Within DFT-r2SCAN, In2Al2SeS3 in Cm is found to have a mass density of 3.565 g/cm3, a mean distance to the closest neighbouring atom of 2.392 Å, a unit-cell parameter a of 10.79 Å, a lattice parameter b of 5.817 Å, a unit cell dimension c of 6.824 Å and a β (conventional cell) of 93.74 degrees. Within DFT-r2SCAN, La8P4Se2S in C2/m is found to have a mass density of 5.391 g/cm3, a mean distance to the closest neighbouring atom of 2.982 Å, a unit-cell parameter a of 12.04 Å, a lattice parameter b of 12.07 Å, a unit cell dimension c of 8.528 Å and a β (conventional cell) of 134.9 degrees.